## Mn<sub>3</sub>NiAl<sub>4</sub> in No. 47
r2SCAN results
cell volume per atom: 13.2 Å^3/atom

## Ta2MoCr in P4/mmm
r2SCAN results
molybdenum electric field gradient (V<sub>zz</sub>): 0.27 ×10²¹ V/m²
η of the EFG at Mo: 0.00
Mo quadrupolar coupling constant C<sub>Q</sub> (absolute value): 0.144 MHz
frequency of the uppermost Mo NQR line: 0.043 MHz
chromium electric field gradient (V<sub>zz</sub>): -1.04 ×10²¹ V/m²
η of the EFG at Cr: 0.00

## stibioclaudetite (SbAsO<sub>3</sub>)
r²SCAN with spin–orbit coupling results
SOC-induced valence-band spin splitting: 0.00 meV
α (VB spin splitting): 0.00 eV Å
spin splitting Δ<sub>CB</sub>: 0.00 meV
conduction band spin splitting parameter α<sub>c</sub>: 0.00 eV Å

## CoTcO<sub>5</sub> in No. 15
r²SCAN+U results
cell volume per atom: 14.9 Å^3/atom

## Ag<sub>8</sub>Al<sub>2</sub>Sn in No. 12
r2SCAN results
mean Bader effective charge Q<sub>B</sub> of Ag: -0.29 e
mean Bader effective charge Q<sub>B</sub> of Al: 1.04 e
mean Bader effective charge Q<sub>B</sub> of Sn: 0.26 e

## stillwellite-type LaSiBO<sub>5</sub> in No. 144
r2SCAN results
inverse volume compressibility: 143 GPa

## Sc5ZnIn3 in P63/mcm
r2SCAN results
3d-projected local density of states at the Fermi level per eV per scandium atom: 1.11
3d-projected local density of states at the Fermi level per eV per zinc atom: 0.011
5s-projected local density of states at the Fermi level per eV per indium atom: 0.011
5p-projected local density of states at the Fermi level per eV per indium atom: 0.29

## Cs₄F₁₂KZn₃ in Im3̄m, No. 229
r2SCAN results
unscreened plasma energy of the conduction electrons: 0.61 eV
lowest-energy plasmon: 0.71 eV
energy width of the transparent range above the plasmon: 2.00 eV
total solar absorptance of an opaque surface: 93 %
luminous transmittance of a 10 nm thick film: 98 %
mean imaginary dielectric constant ε₂ due to interband transitions at wavelengths of 800 to 2500 nm: 0.35